[HISS] Pt3Si in C2/m, (110) surface, 9.1 Å film: theoretical band gap = 0.00 eV
[HISS+SOC] AuO₂Rh(101̄0) in P6₃/mmc, 13.3 Å thick layer: theoretical band gap = 1.46 eV